Simulation summary

Compound & Space group & Theory & Calculated band gap [eV] \\
\hline
GeSi4C5 & I-4m2 & DFT (PBE) & 1.41 \\